First-principles data

We ran GGA-PBEsol on hcp gadolinium and found that its Fermi-surface average of v_F is 2.232 10⁵ m/s and its maximum atom-resolved spin moment is 7.010 Bohr magnetons. When it is measured, the ordered moment is 6.44 μB (single crystal, for Gd, local 4f moment by spin density integration, below saturation at unstated measurement temperature, excludes conduction electron polarization, polarized neutron diffraction).